DFT results

rhombohedral Al2YLaO6 [No. 155] by r2SCAN meta-GGA => mean electron effective mass 1.23 m_e
orthorhombic SnTiSi2O8 [No. 59] by DFT (PBE) => mean electron effective mass 1.61 m_e
La4PdZnO8 [C2/m] by DFT (PBE) (remark: doubtful: the gap is so narrow that the bands may be inverted) => mean electron effective mass 0.64 m_e
tetragonal Zr2SrBaO6 [No. 123] by r2SCAN meta-GGA => mean electron effective mass 0.51 m_e
monoclinic Mo3WS2Se6 [No. 8] by r2SCAN+D3(BJ) (remark: doubtful) => mean electron effective mass 0.60 m_e
tetragonal Cs2IBr [No. 123] by revPBE => mean electron effective mass 0.32 m_e
NaBiHf2O6 [P4mm] by DFT (PBE) (remark: doubtful) => mean electron effective mass 0.98 m_e
trigonal Mo2S3Se [No. 156], -3% axial strain in the [0001] direction by GLLB-SC (remark: doubtful) => mean electron effective mass 0.56 m_e
trigonal Al2Ge2O5 [No. 164], keeping the Sc2Ge2O5 lattice by DFT-LDA => mean electron effective mass 0.26 m_e
rutile germanium(IV) oxide by DFT (PBEsol) => mean electron effective mass 0.20 m_e
rhombohedral InScN2 [No. 166] by DFT (PBE) => mean electron effective mass 0.71 m_e
monoclinic Al3GaMg2O8 [No. 8], +1.2% axial strain in the [010] direction by DFT (PBEsol) => mean electron effective mass 0.33 m_e
orthorhombic SnSi3O8 [No. 71] by MS2 => mean electron effective mass 0.32 m_e
cubic TaPbSbO6 [No. 216] by DFT (PBE) => mean electron effective mass 0.34 m_e
orthorhombic TiZrSr2O6 [No. 25], under 8 GPa pressure by GLLB-SC => mean electron effective mass 1.22 m_e
orthorhombic TiSO5 [No. 62], (001) in-plane biaxial strain of +0.8% by DFT (PBEsol) (remark: doubtful) => mean electron effective mass 1.04 m_e
marcasite-type osmium diphosphide by DFT (PBEsol) => mean electron effective mass 0.75 m_e
YScInN3 [I4mm] by DFT (PBEsol) (remark: doubtful) => mean electron effective mass 0.28 m_e
rhombohedral GaInO3 [No. 148], (0001) in-plane biaxial strain of +1.2% by DFT (PBEsol) => mean electron effective mass 0.17 m_e
NaSbF6 [Fm-3m], +0.8% uniaxial strain along [110] by DFT (PBE) => mean electron effective mass 0.90 m_e
monoclinic NbTaLu2O8 [No. 5] by DFT (PBE) => mean electron effective mass 3.26 m_e
trigonal SnTiS4 [No. 164] by DFT (PBE) => mean electron effective mass 0.67 m_e
hexagonal AlGaSc2O6 [No. 187], uniaxially strained by -2.25% along [1-100], zero transverse strain by r2SCAN meta-GGA => mean electron effective mass 0.60 m_e
ZrHf2S2Se4, 2D slab, +2.25% in-plane uniaxial strain perpendicular to the shortest lattice vector, other dimensions fixed by r2SCAN meta-GGA (remark: doubtful) => mean electron effective mass 0.45 m_e